compound, symmetry, system, method, remark, result
rhombohedral Ge1 Sb1 Se3, R-3, -, r2SCAN+D3(BJ), -, harmonic mean of the directional hole effective masses 0.390 m_e; frequency of the highest optical mode at Γ in the computed cell 322.0 cm^-1
titanite-type CaGe2O5, C2/c, +1% equibiaxial strain in (001), GGA-PBEsol, -, E(ε) − E(0) 1.730 meV per atom; mean biaxial stress (tension positive) 2.388 GPa
SiSbTe3, P21/m, -, r2SCAN+rVV10, without LO-TO splitting, highest optical phonon frequency at Γ 268 cm^-1
trigonal C2 Hf3 Si2 V1, P3m1, -, GGA-PBEsol, -, transverse wave speed c_T in a polycrystalline solid 3.407 km/s; Debye temperature from elastic wave velocities 465.4 K
tetragonal Ag1 Ba1 Li1 Y1, I4/mmm, -, SevenNet-l3i5 (machine-learned potential), -, G_VRH 9.32 GPa; VRH-averaged elastic modulus E 24.81 GPa; frequency of the highest optical mode at Γ in the computed cell 284.4 cm^-1; mixing energy relative to BaYAg2 and BaYLi2 in the P4/mmm structure -58.04 meV per atom; ν_H 0.331; aggregate compressional wave velocity V_P 2.861 km/s
orthorhombic C1 Hf3 N3 Ti1, Amm2, -, PBEsol+DMFT, -, highest long-lived on-site d-electron moment in the paramagnetic (PM) phase 0.123 μB; largest instantaneous d-shell moment m_inst 1.453 μB; quasiparticle mass renormalisation 1.107
rhombohedral Al1 Ca1 La1 Pt1, R3m, -, HSE, doubtful: it includes the strain energy of another functional's geometry, formation energy per atom -0.75 eV/atom
SrCdIn2Sn, I4mm, -, SevenNet-0 (machine-learned potential), -, G_VRH 2.99 GPa; VRH-averaged elastic modulus E 8.71 GPa; stiffness matrix element C11 33.79 GPa; stiffness matrix element C12 30.39 GPa; stiffness matrix element C13 30.69 GPa; stiffness matrix element C33 42.43 GPa
trigonal Se3 Sn2 Te1, P3m1, -, r2SCAN+D3(BJ), -, density ρ 5.988 g/cc; mean distance to the closest neighbouring atom 2.761 angstrom; lattice constant a 3.893 angstrom; lattice parameter c 12.72 angstrom; mean bond length between the Sn site and its 6 nearest neighbours 2.774 angstrom
orthorhombic Ge3 Pb2 Se1 Te4, Imm2, -, r2SCAN+rVV10, -, harmonic mean of the directional hole effective masses 0.181 m_e
orthorhombic Ca2 Ge1 Si3 Zn4, Amm2, -, r²SCAN, doubtful: the cell and its end members may not have kept one structure, mixing energy relative to CaZn2Si2 and CaZn2Ge2 in the I4/mmm structure 1.472 meV per atom
tetragonal Be1 Li2 S4 Sn1, I-4, -, r²SCAN, -, harmonic mean of the directional hole effective masses 0.672 m_e